Calculated properties

* 3C-SiC in F-43m, interstitial Si, in its lowest form at each charge: DD-r²SCAN (remark: not checked against measurements) relaxation volume ΔV<sub>rel</sub> of the +4 charge state, Fermi energy at the valence band edge 9.4 Å³, defect relaxation volume in charge state +4 at E<sub>F</sub> = E<sub>CBM</sub> 8.2 Å³, strain derivative of the defect formation energy, dE_f/dε, for biaxial tension in the (001) plane, q = +4, E<sub>F</sub> at the VBM -185 meV/%, strain sensitivity of the charged-state formation energy at the VBM, q = +4, uniaxial tensile stress along [110], signed per unit tensile strain -98 meV/%
* fcc Rh, Ni<sub>Rh</sub>–V<sub>Rh</sub> complex, in the lowest-energy configuration along its migration path: RPBE (remark: the same calculation in PBEsol missed its lab check) relaxation volume -7.2 Å³